A thin film exposing the (0001) face of Co$_2$Fe (~12 Å slab cut parallel to {111} of the cubic parent structure, with Pt occupying the outermost Co sites) was studied in rSCAN, where its total magnetic moment per atom equals 1.66 μ_B/atom. ReBa$_2$GeO$_6$ (#164) was studied in PBE, where its total magnetic moment per atom equals 0.28 μ_B/atom. L10 FeNi (110) (#123) (14.0 Å thick film) was studied in PBEsol, where its total magnetic moment per atom equals 1.63 μ_B/atom. Within PBEsol, Fe$_2$MoB$_4$ (001) (#71) (18.8 Å thick film) is found to have a total magnetic moment per atom of 0.28 μ_B/atom. CoNaF$_4$ (010) (#65) (10.7 Å thick film) was studied in PBEsol (remark: doubtful), where its total magnetic moment per atom equals 0.67 μ_B/atom. RuTiO$_4$ (#65) was studied in rVV10, where its total magnetic moment per atom equals 0.23 μ_B/atom. Within PBEsol, CsCl-type FeCo is found to have a total magnetic moment per atom of 2.23 μ_B/atom. When it is measured, the saturation moment per atom is 2.35 μB (CsCl type (B2), atomically ordered). alpha-iron (111) (5.6 Å thick film) was studied in PBEsol (remark: doubtful), where its total magnetic moment per atom equals 2.41 μ_B/atom.